Calculated properties

When a neutral Zn vacancy (site 2 of 3) in Ca6Zn5Sn [Immm] (24-atom cell, from the pure elements) is calculated with PET-MAD-S 1.6 (machine-learned potential), the defect formation enthalpy ΔH_f is 0.73 eV.
When a neutral Al-on-La antisite in LaAl3Ge2 [P63/mmc] (48-atom cell, from the pure elements) is calculated with r²SCAN, the defect formation enthalpy ΔH_f is 4.45 eV.